Computed values

low-density amorphous InGaZnO₄ (5.53 g/cm³), Zn atom (bonded to 5 O; 3.37 Å from the defect) at interstitial H (charge -1; as H on metal; nearest metals In at 1.8 Å, In at 2.0 Å, In at 3.3 Å, Zn at 3.4 Å and Ga at 3.4 Å) by LAK on r²SCAN geometries (remark: such values missed their lab check; a learned potential made the glass; usually not the lowest form at this charge) → quadrupole coupling C_Q of ⁶⁷Zn -11.0 MHz